Compound, Space group, Case, Method, Result
Ti2TaNbCo12, P4/mmm, "Ag substituting for Ti, 1 in 4", DFT-PBEsol, lattice constant a 7.177 Å; lattice constant c 3.586 Å; mean distance from the doped site to its 12 nearest neighbours 2.543 Å; change in volume per atom 2.491 %
Hf4CuS8, No. 119, -, DFT (r2SCAN), lattice constant a 7.288 Å; lattice constant c 10.31 Å